crystal & space group & functional & theoretical band gap [eV] \\
\hline
rhombohedral Cs$_{3}$CuRb$_{2}$Sb$_{2}$ & R$\bar{3}$m & GW (G0W0@PBEsol) & 1.67 \\